DFT results

r2SCAN+rVV10 gives the reaction RuO4 → RuO3* + O* at a full inhibitor layer of isopropanol (bound by iPrOH → C3H7O* + ½ H2; 3.4 per nm²) on clean (111) facet of Cu (1.48 nm² surface unit cell) (remark: the inhibitors move aside, over an unknown barrier) a Bader partial charge on the reacting Ru atom in the transition-state structure of 1.53 e and a Bader partial charge on the reacting O atom in the transition-state structure of -1.05 e.